GGA-PBEsol predicts that the Se_{Sn}× defect in Ag₃Se₃Sn (R-3, No. 148) (relative to the pure elements, supercell of 28 atoms) has an E_form of 1.67 eV.
r²SCAN predicts that the V_{Al}× defect (site 1 of 2) in AlB₂P₃ (P3m1, No. 156) (36-atom supercell) has a calculated energy gap between occupied and unoccupied states of 0.000 eV.
HISS gives the Na₂NiO₂Rb (100) surface (I4/mmm, No. 139) (slab thickness = 9.3 Å) a magnetic moment per atom of 0.17 μB per atom.
r2SCAN+rVV10 predicts that the v_{O}× defect in O₆Ta₂V (P-31m, No. 162) (27-atom supercell) has a cell spin magnetic moment of 9 μB and a highest spin moment of any atom of 2.620 μB.
MACE-MPA-0 (machine-learned potential) predicts that AuBaSn (P6₃/mmc, No. 194) has an average volume per atom of 32.8 Å³ per atom.
r²SCAN gives the Ru_{W} defect in Ba₂O₅W (Pnma, No. 62) (on 1 of 4 sublattice sites) (remark: doubtful) a highest spin moment of any atom of 1.050 μB.
r²SCAN gives the Sn_{Sb} defect in Br₃SbSr₃ (Pm-3m, No. 221) (on 1 of 4 sublattice sites) an energy of substitution of 2.37 eV.
HSE06 predicts that the Ti_{In} defect in F₆InSb (C2/m, No. 12) (on 1 of 4 sublattice sites) (remark: doubtful: it relaxed to a cell whose proportions differ from the given one's by over 8%) has a calculated width of the largest electronic gap close to EF of 2.287 eV, a calculated energy gap between occupied and unoccupied states of 2.287 eV, a cell spin magnetic moment of 1 μB and a highest spin moment of any atom of 0.773 μB.
HSEsol predicts that the HfMo₆Ta₅ (001) surface (Immm, No. 71) (slab thickness = 13.6 Å) has a WF of 4.89 eV.
HSE06 gives the Ca₂Rh₂Zn (100) surface (C2/c, No. 15) (slab thickness = 14.1 Å) a calculated band gap of 0.00 eV.
r²SCAN predicts that Br₃FFr₆H₂ (Cm, No. 8) has a Fr₃HF₂–Fr₃HBr₂ mixing energy (P-3m1 endmembers as reference) of 22.73 meV/atom.
GGA-PBEsol predicts that K2OsBr6 (Fm-3m) has an electronic density of states near the Fermi level (within about 0.4 eV) of 0.454 states/eV per atom, a spin polarization near the Fermi level of -62.36 % and a highest spin moment of any atom of 1.395 μB.